Computed values

Pt6ZnIn (Fm-3m), (111) surface by r2SCAN meta-GGA => surface energy 1.4 J/m2
Li2BaSnTe4 (I-42m) by an optimally tuned hybrid (PBE-based, with a spin-orbit correction) => calculated excess of the least direct gap over the band gap, by the optimally tuned hybrid 0.00 eV
chalcopyrite MgGeSb2 by r2SCAN meta-GGA => net magnetic moment 0.0 μB/atom
luzonite-type In0.75Ga0.25As (P-43m), (310) facet by r²SCAN+rVV10 => surface energy 0.9 J/m2